Mn2Rh intermetallic in Cmcm, orthorhombic, (001) facet; DFT (r2SCAN); electron work function 4.20 eV
Zr2FeCo3 intermetallic in R-3m, rhombohedral, (21-31) facet; DFT (r2SCAN); electron work function 3.80 eV
hafnium tantalum carbide Hf2Ta2C3 in C2/m, monoclinic, (201) facet; DFT (r2SCAN); electron work function 3.74 eV
Zr5CdPb3 intermetallic in P63/mcm, hexagonal, (11-22) facet; DFT (r2SCAN); electron work function 3.90 eV
Fe13Ge2 in P-1, (212) surface; DFT (r2SCAN); electron work function 4.67 eV
niobium boride Nb2B3 in Cmcm, orthorhombic, (010) facet; DFT (r2SCAN); electron work function 4.02 eV
TbMg2 Laves phase, (11-22) facet; DFT (r2SCAN); electron work function 3.46 eV
Nd11Cu4In9 in Cmmm, (110) surface; DFT (r2SCAN); electron work function 3.09 eV